Calculated properties

rhombohedral Hf2WCr3 [R-3m, No. 166], zirconium incorporated on the hafnium sublattice, 12.5% Zr-doped by mBEEF -> electronic density of states near the Fermi level (within about 0.4 eV) 0.703 states/eV per atom
tetragonal K4Mg4As2BiSb [I4mm, No. 107] by r²SCAN+SOC -> ΔE_mix vs. P4mm K2Mg2AsBi and P4mm K2Mg2AsSb 0.478 meV atom⁻¹
Zr2TaNbTe8 [P-3m1], neutral Te vacancy (site 3 of 4), 36-atom cell by r²SCAN+D3(BJ) -> electronic density of states near the Fermi level (within about 0.4 eV) 0.541 states/eV per atom
trigonal Y2SSeH2 [P-3m1, No. 164], neutral sulfur vacancy, 24-atom supercell by DD-r²SCANH (remark: doubtful) -> computed maximum gap around the Fermi energy 1.570 eV
4H-elemental silver, substitutional niobium (site 1 of 2), 1 of 36 replaced by r²SCAN+SOC -> electronic density of states near the Fermi level (within about 0.4 eV) 0.357 states/eV per atom
Pd3Cu3Sn2 [Pmm2], neutral Pd vacancy (site 2 of 2), 32-atom cell by r2SCAN -> electronic density of states near the Fermi level (within about 0.4 eV) 0.348 states/eV per atom
tetragonal LaAuZn2In [I-4m2, No. 119], magnesium incorporated on the indium sublattice, 1 of 5 replaced by HSE06 -> substitution energy E_sub 0.37 eV
monoclinic Pt2STe3 [C2/m, No. 12] by SevenNet-l3i5 (machine-learned potential) (remark: doubtful: it includes the strain energy of another functional's geometry) -> formation energy per atom -0.36 eV/atom
(11-20) hexagonal SrAuBi surface [P6_3mc, No. 186], 7.2 Å thick layer by HSEsol+SOC (remark: doubtful: the k-points may have missed a band edge, or a crossing of bands) -> computed bandgap 0.38 eV
GaAlGe, film with its surfaces parallel to the (110) planes, film thickness ~11 Å, plane indexed on the ordered lattice, In replacing the outermost Al atoms by MS0 -> E_vac − E_F 4.21 eV
(010) monoclinic Ba6PtS5 surface [C2/m, No. 12], 6.7 Å thick layer by r²SCAN+rVV10 -> ionization energy 3.68 eV
beta-NaFeO2-type magnesium tin nitride, vanadium incorporated on the tin sublattice, 1 of 8 replaced by PBE0 -> computed highest occupied to lowest unoccupied eigenvalue gap 1.930 eV, total magnetization of the cell 1 μB, highest spin moment of any atom 0.828 μB
MgYPdAu, film with its surfaces parallel to the (110) planes, thickness t ≈ 12 Å by r2SCAN -> electronic density of states near the Fermi level (within about 0.2 eV) 0.600 states/eV per atom
AuAl8 [I4/mmm] by SevenNet-l3i5 (machine-learned potential) -> polycrystalline shear modulus in the Voigt-Reuss-Hill approximation 6.52 GPa, VRH Young's modulus 19.03 GPa, elastic stiffness constant C11 87.53 GPa, elastic stiffness constant C12 82.00 GPa, elastic stiffness constant C13 64.45 GPa, elastic stiffness constant C33 106.1 GPa
(101) tetragonal Ir5ZnAl4 surface [P4/mmm, No. 123], 11.7 Å thick layer by HSE06 (remark: doubtful: it includes the strain energy of another functional's geometry) -> surface energy per unit area 3.03 J m-2
trigonal Ga3AlNP3 [P3m1, No. 156], neutral antisite gallium on the aluminum sublattice, 32-atom supercell by PBEsol0 -> computed maximum gap around the Fermi energy 0.860 eV, computed highest occupied to lowest unoccupied eigenvalue gap 0.860 eV
(100) tetragonal Mg2CdZnSe4 surface [I-42m, No. 121], 14.8 Å thick layer by WC -> ionization energy 5.96 eV
AgFeZr2F11 [C2/m], Hf substituting for Zr, 1 in 4 by r²SCAN+rVV10 -> substitution energy E_sub -0.20 eV
monoclinic Hf2SSe3 [P2/m, No. 10] by PET-OMat-S+D3(BJ) (machine-learned potential) -> formation energy per atom -1.43 eV/atom
trigonal GeBi4Te7 [P-3m1, No. 164], nickel incorporated on the bismuth sublattice (site 2 of 2), 1 of 12 replaced by r²SCAN+rVV10 -> substitution energy E_sub 1.41 eV
Sc4Pt2Ag [R-3m], (10-11) surface, 3.9 Å film by r2SCAN -> electronic density of states near the Fermi level (within about 0.2 eV) 0.833 states/eV per atom
monoclinic RuCl2Br [Cc, No. 9], neutral chlorine vacancy (site 1 of 2), pure-element reservoirs, 32-atom supercell by vdW-DF-cx (remark: doubtful: it includes the strain energy of another functional's geometry) -> ΔE_f 3.05 eV
triclinic In4Ga3Te6Se [P-1, No. 2], neutral indium self-interstitial, pure-element reservoirs, 28-atom supercell by r²SCAN+D3(BJ)-ATM (remark: doubtful: it includes the strain energy of another functional's geometry) -> ΔE_f 0.76 eV
(11-20) rhombohedral LiLuTe2 surface [R-3m, No. 166], 10.5 Å thick layer by MS-PBEl -> electron affinity χ 3.52 eV